## La4C4SO3 (No. 8)
LDA results
remark: doubtful
directional harmonic mean hole mass ⟨1/m_h*⟩⁻¹: 1.758 m_0

## Ti2WC2Si (No. 156)
GGA-PBEsol results
mean atomic volume: 11.7 A^3/atom